Computed values

r2SCAN+rVV10 predicts that gadolinium on the indium site in zinc-blende indium monoarsenide [F-43m] has a nearest-neighbour Gd–As distance, charge state 0 of 2.76 angstrom and an off-center displacement of Gd (charge state 0) of 0.17 angstrom.